Calculated properties

Formula  Symmetry  Method  E_f [eV atom⁻¹]  experimental value
CaMgNi4  F-43m  r2SCAN  -0.14  -
spinel CdSc2Se4  -  r2SCAN+rVV10  -1.62  -
Li2Nb6O30Ti7  P3  HSE06  -2.89  -
Hf3O8Sn  P-1  HSE06  -3.11  -
Ca2CdSb2  Pnma  HSE06+D3  -0.94  -
Se4SrY2  Pnma  r2SCAN+rVV10  -2.28  -
VSeBr  I-4m2  r2SCAN  -1.08  -
Cu3Li2  I4/mmm  r2SCAN+rVV10  0.05  -
Cd2SbTe  P-6m2  r2SCAN+rVV10  -0.10  -
CaCo2Ge2  I4/mmm  r2SCAN  -0.41  -
MgO2  Pa-3  r2SCAN  -1.87  formation enthalpy -148.9 kcal/mol (298 K)
BaPbSi2O6  Cmcm  r2SCAN  -2.82  -
BaIn4Ir  Pmma  r2SCAN  -0.48  -
AsHS2  Pna21  r2SCAN  -0.17  -
zinc molybdate (ZnMoO4)  P2/c  r2SCAN  -1.99  ZnMoO4 (P-1): formation enthalpy -1139.7 kJ/mol
lithium metagermanate (Li2GeO3)  Cmc21  r2SCAN  -2.13  -